DFT results

Ge2N2O in Cmc21, orthorhombic, ε_biax = -2.4% in the (100) plane / DFT (LDA) / hole mass (harmonic mean over directions): 1.910 m_e
Cd7S3Se2Te2 in Imm2, orthorhombic, ε_biax = -1% in the (010) plane / PBE+D3(BJ) / hole mass (harmonic mean over directions): 0.180 m_e
Mo4Se3S5 in Cm, monoclinic, ε_biax = -2.4% in the (100) plane / GFN1-xTB (tight binding) (remark: doubtful: it relaxed to a cell whose proportions differ from the given one's by over 8%) / hole mass (harmonic mean over directions): 1.404 m_e / energy relative to the unstrained cell: 12.22 meV/atom / mean in-plane stress, positive in tension: -4.529 GPa
Ca2Mg4AsBi3 in Cm, monoclinic, uniaxial strain ε = +1.2% along [001] / DFT-PBE / hole mass (harmonic mean over directions): 0.102 m_e / energy relative to the unstrained cell: 0.764 meV/atom / uniaxial stress, positive in tension: 0.722 GPa
KPbCl3 in Pm-3m / DFT-PBEsol / hole mass (harmonic mean over directions): 0.163 m_e / shear modulus (Hill average): 8.76 GPa / Young's modulus (Hill average): 23.56 GPa / elastic constant C11: 60.87 GPa / elastic constant C12: 7.44 GPa
Ge2Ga2O5 in P-3m1, trigonal / rev-vdW-DF2 / hole mass (harmonic mean over directions): 1.067 m_e
Ca2MgH4P2O10 in P-1 / DFT-r2SCAN / hole mass (harmonic mean over directions): 2.977 m_e
Ta2O5 in Pbam / DFT-PBE (remark: doubtful) / hole mass (harmonic mean over directions): 4.872 m_e
H2TeO4 in P212121, orthorhombic / r²SCAN+D3(BJ) (remark: doubtful) / hole mass (harmonic mean over directions): 5.386 m_e
Ti3GeO8 in Cm, -3% biaxial strain in the (100) plane / DFT-PBEsol (remark: doubtful) / hole mass (harmonic mean over directions): 2.646 m_e / energy relative to the unstrained cell: 18.29 meV/atom
BaSrHf2O6 in P4/mmm, +1.2% shear strain between [110] and [001] / DFT-r2SCAN (remark: doubtful) / hole mass (harmonic mean over directions): 1.258 m_e
SrPbTi2O6 in I-42m, tetragonal / PBE+U (remark: doubtful) / hole mass (harmonic mean over directions): 1.983 m_e
SiGe in C2/m, monoclinic, ε_biax = +0.75% in the (100) plane / GLLB-SC / hole mass (harmonic mean over directions): 0.143 m_e
W2S3Te in Pmc21, orthorhombic / PBE+D3(BJ) / hole mass (harmonic mean over directions): 0.834 m_e / shear modulus (Hill average): 44.99 GPa / Young's modulus (Hill average): 107.4 GPa / Poisson's ratio (Hill average): 0.194
chalcopyrite ZnSnP2 / DFT-PBEsol / hole mass (harmonic mean over directions): 0.144 m_e
In6P5As in C222, orthorhombic, ε_biax = -2.4% in the (001) plane / DFT-r2SCAN / hole mass (harmonic mean over directions): 0.150 m_e / energy relative to the unstrained cell: 9.112 meV/atom / mean in-plane stress, positive in tension: -2.364 GPa
HfTiO4 in P-421m, tetragonal / DFT-PBEsol / hole mass (harmonic mean over directions): 2.407 m_e
YScGaN3 in Imm2, orthorhombic / DFT-PBEsol / hole mass (harmonic mean over directions): 0.591 m_e
TiOsTe in F-43m / DFT-r2SCAN / hole mass (harmonic mean over directions): 0.435 m_e / shear modulus (Hill average): 69.18 GPa / Young's modulus (Hill average): 183.0 GPa / elastic constant C11: 262.2 GPa / elastic constant C12: 126.7 GPa
Li2S in Fm-3m, cubic, in the unit cell of Li2Se / DFT-PBE / hole mass (harmonic mean over directions): 0.788 m_e
Ga5P2As2Sb in I-4m2, +3.6% biaxial strain in the (001) plane / TPSS / hole mass (harmonic mean over directions): 0.084 m_e
GeSc2TiO6 in R3, +2% biaxial strain in the (0001) plane, other dimensions held / DFT (LDA) (remark: doubtful) / hole mass (harmonic mean over directions): 7.689 m_e / energy relative to the unstrained cell: 11.80 meV/atom
Ba2ScTaO6 in Pmm2, orthorhombic, uniaxial strain ε = -1.5% along [100] / rSCAN (remark: doubtful) / hole mass (harmonic mean over directions): 1.636 m_e
RbAu in Pm-3m, on the lattice of CsAu / DFT-r2SCAN / hole mass (harmonic mean over directions): 0.263 m_e